Simulation summary

According to B2GP-PLYP-D3(BJ)//ωB97X-D3(BJ), the reaction RhCl(NH2)(g) + e⁻ → RhCl⁺(g) + NH2(g) + 2e⁻ (remark: not checked against measurements; a ground state's spin is unsure) has a thermochemical threshold E_th(0 K) of 11.49 eV.

At the B2GP-PLYP-D3(BJ)//ωB97X-D3(BJ) level, the gas-phase dissociative ionization e⁻ + WOF4(NHMe2) → WOF4 + HNMe2⁺ + 2 e⁻ (remark: not checked against measurements) shows a thermochemical threshold E_th(0 K) of 9.49 eV.